Simulation summary

crystal & space group & case & functional & remark & result \\
\hline
BaSrZr2O6 & Amm2 & +3% biaxial strain in the (001) plane & DFT-PBEsol & - & longest Zr bond length in the first coordination shell 2.174 Å; lattice strain perpendicular to the (001) planes -2.186 % \\
ordered AlAs0.5Sb0.5 & R3m & +1.2% shear strain between [0001] and [1-100] & DFT-PBEsol & - & softest optical mode frequency at q = 0 (negative if unstable) 55.96 cm-1 \\
RuCu2 & Fm-3m & - & WC & - & theoretical band-gap energy 0.00 eV \\
Pr6IrNi6Ga16 & Fm-3m & - & DFT-PBE & - & mean atomic volume 17.9 Å³/atom \\
Fe2SeTe & P4/nmm & +1% uniaxial strain along [110] & PBE+D3(BJ) & - & net magnetization 0.93 μ_B/atom \\
orthorhombic perovskite barium titanate & - & -1.5% uniaxial strain along [010] & rigid-ion Morse (force field) & doubtful & softest optical mode frequency at q = 0 (negative if unstable) 190.0 cm-1 \\
ordered Mg0.5Cd0.5Te & I-42d & +2% uniaxial strain along [001] & DFT-PBEsol & - & mean transverse normal strain -0.808 % \\
ZnZrO2Se & P4/mmm & - & DFT-PBEsol & - & formation energy from the elements -1.66 eV/atom \\